DFT results

At the r2SCAN+rVV10 level, AuBaAs in P6₃/mmc, #194 shows a heat of formation of -1.08 eV atom⁻¹.

According to r2SCAN+rVV10, Au₂ScLi in Fm-3m, #225 has a heat of formation of -0.69 eV atom⁻¹.

At the r2SCAN level, BeZnO₂ in I-42d, #122 shows a heat of formation of -2.26 eV atom⁻¹.

According to r2SCAN, RaPdZn in P-6m2 has a heat of formation of -0.46 eV atom⁻¹.

According to r2SCAN, ErCoGa2 in Cmcm has a heat of formation of -0.51 eV atom⁻¹.

At the r2SCAN+rVV10 level, K₂TiCl₆ (potassium hexachlorotitanate) in P-31m, #162 shows a heat of formation of -2.06 eV atom⁻¹. Experimentally, K2TiCl6 (Fm-3m) has a formation enthalpy of -1747 kJ/mol.

According to r2SCAN+rVV10, Rb3PS4 in Pnma has a heat of formation of -1.21 eV atom⁻¹.

At the r2SCAN+rVV10 level, TaO2Cl in Cmcm shows a heat of formation of -2.69 eV atom⁻¹.

At the r2SCAN level, Be₁₂HgS₁₃ in R3, #146 shows a heat of formation of -1.12 eV atom⁻¹.

According to r2SCAN, Ra2CaF6 in P-3 has a heat of formation of -4.10 eV atom⁻¹.

According to r2SCAN, GdAlO3 perovskite in Pnma has a heat of formation of -3.58 eV atom⁻¹. When it is measured, the formation enthalpy is -1785 kJ/mol, or -3.7001 eV/atom (perovskite, 298 K).

At the r2SCAN level, Ni₂TbSi₂ in I4/mmm, #139 shows a heat of formation of -0.88 eV atom⁻¹.